Calculated properties

HfF4(-111), reaction Hf* + 4 F* + CH3OH(g) → Hf vacancy + HfF3(OCH3)(g) + HF(g) at a top Hf atom (originally bonded to 6 F), 1.78 nm² cell; HSE06-D3(BJ)//r2SCAN+rVV10 (remark: r2SCAN+rVV10 missed its lab check on which materials etch); overall reaction energy per atom removed 3.11 eV
α-quartz silica, As-Zr pair (AsSi–ZrSi), spin state with total moment 1 μB for defect charge 0 and 0 μB for defect charge -1; DD-r2SCAN (remark: one charge is never the lowest (negative U); such values missed their lab check); emission width at 0 K (electron capture at charge 0) 0.67 eV; emission width at 0 K (hole capture at charge -1) 0.60 eV